Compound & Symmetry & Case & Method & Remark & Result \\
\hline
Mg$_{2}$Zr$_{2}$Zn & - & (001)-cut slab, ≈10-Å-thick layer, indices in the ordered crystal's lattice basis & LDA & - & density of states within about 0.2 eV of the Fermi energy 0.761 states/eV per atom \\
Nb$_{14}$WRh & Cmmm & - & GGA-PBEsol & - & density of states within about 0.4 eV of the Fermi energy 1.046 states/eV per atom \\
NbWAl$_{6}$ & C2/m & (010) surface, thickness t = 5.8 Å & GGA-PBEsol & - & density of states within about 0.2 eV of the Fermi energy 0.356 states/eV per atom \\
Ca3Ga2O6 & I4/mmm & - & HSE & - & unit-cell parameter a 3.767 angstrom; unit-cell edge length c 19.00 angstrom; crystal density 4.381 g/cm^3; mean NN distance 2.001 angstrom; shortest interatomic contact 1.851 angstrom \\
Ba2ZnO2Cl2 & C2/m & - & GW (G0W0 from r²SCAN) & - & computed largest E$_{g}$ near the Fermi energy 5.881 eV; computed electronic gap between occupied and empty levels 5.881 eV \\
TaFeCoGa & F$\bar{4}$3m & - & GGA-PBEsol & - & density of states within about 0.4 eV of the Fermi energy 0.602 states/eV per atom; near-E$_{F}$ spin polarization 50.27 %; maximum spin magnetic moment on a single atom 0.578 μB; magnetocrystalline anisotropy energy (positive for an easy axis) 0.000 meV per atom; K$_{u}$ 0.000 MJ/m³; orbital part of the moment on the most strongly magnetic element 0.000 μB \\
CaZnSn & Pnma & (001) surface, thickness t = 4.0 Å & GGA-PBEsol & - & surface energy 0.83 J/m2 \\
Ca$_{2}$MnGe$_{2}$ & C2/m & H$_{i}^{0}$, supercell of 30 atoms & GGA-PBEsol & - & density of states within about 0.4 eV of the Fermi energy 0.540 states/eV per atom; near-E$_{F}$ spin polarization -3.39 %; cell spin magnetic moment 0.511 μB; maximum spin magnetic moment on a single atom 3.168 μB \\
Pt$_{4}$Zn$_{3}$Ga & I4/mmm & (100) surface, thickness t = 6.0 Å & HSE & - & work function Φ 4.60 eV \\
tetra-auricupride (AuCu) & - & Li$_{Au}$, 1 of 16 replaced & r²SCAN+D3(BJ)+SOC & doubtful: it includes the strain energy of another functional's geometry & ΔE$_{sub}$ -0.43 eV \\
La$_{4}$Sc & - & (110)-cut slab, ~8 Å thick ({100} of the parent cubic lattice), outermost La replaced by Gd & HISS & - & density of states within about 0.2 eV of the Fermi energy 0.825 states/eV per atom; near-E$_{F}$ spin polarization 28.27 %; maximum spin magnetic moment on a single atom 7.650 μB \\
Sc$_{5}$RhAu$_{4}$ & P4/mmm & (110) surface, thickness t = 4.7 Å & HSE & - & work function Φ 3.69 eV \\